DD-PBE0 + transition-state theory with r2SCAN prefactors run on an O vacancy in amorphous InGaZnO4 of low density (4.75 g/cm³), mean over samples (remark: a learned potential made the glass; not checked against measurements) finished: log10 of the defect's diffusivity in cm²/s (at 100 °C, Fermi level at the conduction band minimum, with trapping at charge 0) = -45.1, log10 of the defect's diffusivity in cm²/s (at 200 °C, Fermi level at the conduction band minimum, with trapping at charge 0) = -35.8, log10 of the defect's diffusivity in cm²/s (at 300 °C, Fermi level at the conduction band minimum, with trapping at charge 0) = -29.7, log10 of the defect's diffusivity in cm²/s (at 400 °C, Fermi level at the conduction band minimum, with trapping at charge 0) = -25.4